| Formula | System | Method | Remark | d_SAM (top uncoated-surface atom to top adsorbate atom, excl. H) [angstrom] |
|---|---|---|---|---|
| bare RuAl(110) surface | ordered monolayer of the thiol C4H10S (R-SH → RS* + ½ H2, R = butyl), grafting density 3.99 molecules/nm², 1 per simulation cell | rev-vdW-DF2 | this kind of calculation missed its lab check; r2SCAN+rVV10's magnetism here may be an artefact | 5.7 |
| (111) face of bare silver | ordered monolayer of the thiol C7H8S (R-SH → RS* + ½ H2, R = benzyl), grafting density 3.47 molecules/nm², 1 per simulation cell | rev-vdW-DF2 | this kind of calculation missed its lab check; without the metal adatoms that real thiolates bind | 5.9 |